a shorted capacitor of wurtzite AlN (0001) between Pt(111) electrodes, 8 cation planes thick, fcc Pt strained to fit the film, abrupt single-domain model, with 1/3 N added for each outermost cation at its top interface, at the bottom electrode | LDA on r2SCAN+rVV10 geometries (remark: the same calculation in r2SCAN+rVV10 missed its lab check; an electrode reconstructed; includes any change in the interface's bonding) | switching-induced shift of the electron injection barrier (P away from minus toward the electrode): 0.01 eV
Ir(hfac)(CO)2 adsorbed on Ir(211) precovered with 7.7 CO per nm², 1.82 nm² cell, hfac: hexafluoroacetylacetonate | RPBE//rev-vdW-DF2 (remark: the same calculation in rev-vdW-DF2 missed its lab check on clean surfaces; it may split as it lands; an adsorbed state may be short-lived) | shift in adsorption energy vs. the clean surface (positive if weaker): 4.45 eV
zirconium diffusion in the Cu lattice | RPBE (remark: the same calculation in r2SCAN missed its lab check) | Em(Zr_Cu–V_Cu): 0.58 eV
amorphous In-Ga oxide (In:Ga = 1:5), O atom (bonded to 2 In and 1 Ga; 3.63 Å from the defect) at an O vacancy (charge 0; the missing O was bonded to 1 In and 2 Ga; nearest metals Ga at 1.3 Å, Ga at 1.4 Å, In at 2.6 Å, Ga at 3.3 Å and In at 3.7 Å) | r2SCAN (remark: not checked against measurements; a learned potential made the glass; with the core hole its sign may differ) | initial-state O 1s core-level shift (CLS) from the mean O binding energy in the defect-free film: -0.43 eV | O 1s binding energy shift in the initial-state approximation, relative to the same atom without the defect: 0.04 eV
Y- and Ta-codoped o-Hf₀.₅Zr₀.₅O₂ (Pca2₁), Y at 6.25% and Ta at 6.25% of the cation sublattice, (001) layer under equibiaxial strain of -2%, one Hf₁₄Zr₁₄Y₂Ta₂O₆₄ special quasi-random cell, domain-wall-free switching through Pbcm with oxygen displaced across the cation layers | LDA (remark: not checked against measurements) | polarisation switching barrier: 126.2 meV per formula unit | relative energy of the reversed state (initial state = 0, dopants not redistributed): -0.4 meV per formula unit | spontaneous polarisation along c, taken as half the switched charge: 67.0 μC cm⁻²
reaction CoI* → Co* + I* on the Co/Si-terminated CoSi₂(110) surface | rev-vdW-DF2 (remark: this method missed its lab check) | activation energy from the adsorbed reactant: 0.27 eV
pristine β-Si₃N₄(0001), Si atom (in H6NSi3; bonded to 2 H and N, and to N of the surface; Si-N 1.72 Å, Si-surface N 1.69 Å) of reacted trisilylamine (split into H6NSi3 (on N and Si) and 3 × H (on Si)), surface coverage 0.67 nm⁻² | r2SCAN+rVV10 (remark: the surface is metastable, as it has a lower form; other products may be lower) | Si-H bond length (min): 1.47 Å | maximum Si–H bond length: 1.66 Å | perpendicular height above the outermost heavy atom of the adsorbate-free substrate: 1.2 Å
glassy Ga₂O₃, Ga atom (with a share of the trapped electrons; neighbours O at 1.91, 1.93 and 1.95 Å; nearest metal Ga at 2.45 Å; 1.14 Å from the defect) at an O vacancy with one H 2.5 Å away (charge -1; as H on metal; the missing O was bonded to 3 Ga; the metals nearest to the vacant site are Ga at 1.1 Å, Ga at 1.6 Å, Ga at 2.5 Å, Ga at 3.1 Å and Ga at 3.4 Å) | r2SCAN ΔSCF (remark: not checked against measurements; a learned potential made the glass; metals trap two of the electrons; without the cell's charged background, about 0.2 eV higher per unit of positive charge) | Ga 2p chemical shift in binding energy, referenced to the average of all Ga sites in the defect-free film: -0.08 eV
orthorhombic strontium bismuth tantalate in Cmc2₁, Er atom occupying a Bi lattice site, atoms exchanged with reservoirs of the pure elements | rev-vdW-DF2 with HSE06 band edges (remark: the guest's 4f shell is frozen; not checked against measurements) | energy of defect formation with the Fermi level at the gap centre: -5.30 eV | preferred defect charge q with the electron chemical potential at mid-gap: 0.00 e
hydroxylated monoclinic ZrO₂(1̄11) surface (4.5 bridging OH/nm²), surface O atom (bonded to 2 Zr; accepting an H bond from N; 0.4 Å below the adsorbate-free surface's top heavy atom) beside reacted Ta(NMe2)5 (turned into C10H31N5Ta (with H from the slab, on O)), surface coverage 0.75 nm⁻² | r2SCAN on r2SCAN+rVV10 geometries (remark: other products may be lower) | net Bader charge of the oxygen atom in the ground state: -1.25 e | final-state Bader charge of O, including the core-hole charge: -0.78 e
hexagonal La2O3 in P-3m1, Sn on La's site, net spin 0 μB at charge +1 and 1 μB at charge 0, in a metastable form at charge 0 | DD-r2SCAN (remark: one charge is never the lowest (negative U); from an extrapolated curve; such values missed their lab check) | relaxation energy in charge state 0, from the equilibrium geometry of charge state +1: 2.26 eV
intermediate in the aqueous cleavage of the Si-Si bond of SiF3-Si(SiH3)(GeH3)2 (a cluster model of SiGe) by water, 3 further explicit waters, in pure water, associative path; at this point: adduct | B3LYP-D4/C-PCM | distance between the central Si and the leaving Si: 2.346 Å | length of the new Si-O bond: 1.695 Å | angle between the newly formed bond and the leaving-group bond: 124 °
amorphous Ga-Zn oxide (Ga:Zn = 2:1), Ga atom (bonded to 4 O at 1.82 to 1.91 Å) (the higher in coupling of 2 such), defect-free, quenched sample 8 | r2SCAN with semicore states (remark: such values missed their lab check; a learned potential made the glass) | NQCC C_Q for Ga-71: 20.0 MHz
reaction Ta((CH3)3CN)(N(CH3)2)2(NH2)* + H* → Ta((CH3)3CN)(N(CH3)2)(NH2)* + HN(CH3)2* on N-terminated ε-TaN(10-11) | harmonic transition-state theory on r2SCAN+rVV10//rev-vdW-DF2 (remark: the same calculation in rev-vdW-DF2 missed its lab check on barriers) | log10 of the site-normalized forward rate constant in s⁻¹ at unit coverages, 200 °C: -7.9 | log10 of the site-normalized forward rate constant in s⁻¹ at unit coverages, 300 °C: -4.0 | log10 of the site-normalized forward rate constant in s⁻¹ at unit coverages, 400 °C: -1.3
gallium arsenide in F4̄3m, interstitial Cu atom at the Ga-type core of a perfect 60-degree dislocation, Burgers vector 1/2⟨110⟩, line along ⟨110⟩, glide plane (111), core structure: glide set, with a 5/7 ring and a single period, one defect per 16.0 Å of line | HSE06 on r2SCAN geometries (remark: not checked against measurements; includes the potential of a charged line, which depends on the cell) | ε(+1/0) − E_VBM,bulk at the core: 0.57 eV | ε(0/-1) − E_VBM,bulk at the core: 0.61 eV
gallium nitride, Ru atom occupying a Ga lattice site, charge +2, spin 1/2, about Cs symmetry, nucleus: N with 1 Ru at 1.93 Å and 3 Ga at 2.02 to 2.03 Å, 1.93 Å from the atom with the most spin | HSE06 | a_iso(¹⁴N): 0.59 MHz | axial part b of the ¹⁴N hyperfine interaction (A∥ = a_iso + 2b): 4.19 MHz | ¹⁴N NQCC: 1.71 MHz | EFG asymmetry parameter η: 0.70 | ∫(ρ↑ − ρ↓) dV over the atom's Voronoi cell: 0.057 electrons | spin-up minus spin-down s occupation in the atom's PAW sphere: 0.001 electrons
polar orthorhombic HfO₂ with Ce substituting for 12.5% of the cations, epitaxially strained to the (001) plane of the polar phase at -2% biaxial strain, in its own lowest-energy orientation, single Hf₂₈Ce₄O₆₄ SQS | HSE06 on r2SCAN+rVV10 geometries (remark: not checked against measurements) | energy difference from the polar Pca2_1 film, E − E_film(Pca2_1): -31.6 meV per formula unit
amorphous phase of In-Ga-Zn-O with 4:1:1 cation stoichiometry, In atom (bonded to 5 O and 1 H; to 6 O without the defect; 1.84 Å from the defect) at an O vacancy with one H 4.2 Å away (charge -1; as H on metal; the missing O was bonded to 1 In and 2 Ga; the metals nearest to the vacant site are Zn at 1.7 Å, In at 1.8 Å, In at 2.3 Å, In at 2.4 Å and Ga at 3.5 Å) | HSE06 on r2SCAN geometries (remark: such values missed their lab check, which had only other elements; a learned potential made the glass; metals trap two of the electrons, and in HSE06 such forms are almost never as stable as charge +1) | ¹¹⁵In nuclear quadrupole coupling constant (C_Q): -59 MHz
Sb on the Si site near the interface of Si₄O₅N₂ on Si(001), at a depth of 1.2 Å in amorphous Si₄O₅N₂ from interface 2, with 1 N and 3 O nearest neighbors | HSE06 (remark: one site in one model; not converged with the cell's size; this method missed its lab check; includes rebonding) | ε_vert(-1→0) − EV(Si): 0.50 eV | reorganisation energy released in charge state 0 after vertical charge transition from -1: 0.53 eV | ΔQ = (Σ mi ΔR_i²)^½ between charge states 0 and -1: 13.7 amu^½ Å
gas-phase reaction RuCp2 + Si(OH)(OSiH3)3 → RuCp(OH) + Si(OSiH3)3(cyclo[CHCHCHCHCH]), second reactant: a molecular model of a lone silanol; surface modeled: silica | ωB97X-D3(BJ) | reaction entropy change ΔS at 298 K and a pressure of 1 bar: 24.4 J/(mol K) | ZPE correction to ΔH_rxn: -3.9 kJ mol⁻¹
boron nitride in F4̄3m, lattice N atom given an initial recoil energy, primary knock-on atom with 4 bonds to boron, 0 K simulation cell of 184 atoms, launched roughly 3° off [111] and 68° from head-on toward a bonded neighbor, launch line passing 0.2 Å from the boron atom 4.7 Å ahead | r2SCAN molecular dynamics | greatest distance of the primary recoil atom from its original site for an initial kinetic energy of 11.9 eV: 1.02 Å | greatest distance of the primary recoil atom from its original site for an initial kinetic energy of 14.3 eV: 1.13 Å | greatest distance of the primary recoil atom from its original site for an initial kinetic energy of 17.2 eV: 1.24 Å | greatest distance of the primary recoil atom from its original site for an initial kinetic energy of 20.6 eV: 1.37 Å | greatest distance of the primary recoil atom from its original site for an initial kinetic energy of 24.8 eV: 1.52 Å | greatest distance of the primary recoil atom from its original site for an initial kinetic energy of 29.7 eV: 1.73 Å
gaseous CuCl(OH), name: chloro(hydroxo)copper | binary-encounter-Bethe (BEB) theory on G0W0 levels//ωB97X-D3(BJ) (remark: not checked against measurements) | Maxwellian EII rate coefficient at kT_e = 2 eV: 1.3e-16 m³/s | Maxwellian EII rate coefficient at kT_e = 3 eV: 1.3e-15 m³/s | Maxwellian EII rate coefficient at kT_e = 5 eV: 9.1e-15 m³/s | Maxwellian EII rate coefficient at kT_e = 10 eV: 5e-14 m³/s
amorphous GaZnO_x (Ga/Zn = 5/1), O atom (bonded to 2 Ga and 1 Zn; 3.71 Å from the defect) at interstitial H (charge -1; as H on metal; nearest metals Ga at 1.7 Å, Ga at 1.9 Å, Ga at 2.7 Å, Ga at 3.3 Å and Ga at 3.4 Å) | r2SCAN (remark: such values missed their lab check; a learned potential made the glass; usually not the lowest form at this charge) | nuclear quadrupole coupling constant C_Q of ¹⁷O: 5.75 MHz | EFG asymmetry parameter η: 0.26
W vacancy (V_W) close to the interface between h-BN and the underlying monolayer WSe₂, in monolayer WSe₂, 3.2 Å from interface 2, coordinated by 6 Se | HSE06+D3(BJ) (remark: one site in one model; the carrier is trapped on other atoms nearby) | total spin magnetisation in charge state -1: 1 μ_B | shortest Se···Se separation across the vacancy, charge state -1: 3.24 Å | maximum Hirshfeld spin moment on a single atom (W), charge state -1: 0.27 μ_B